[r2SCAN] NaBaP in P-62m: ε_inf = 7.29, minimum optical phonon frequency at q = 0 = 67 cm^-1, frequency of the highest optical mode at the Γ point (LO–TO splitting included) = 258 cm^-1, average frequency of the IR-active modes = 153 cm^-1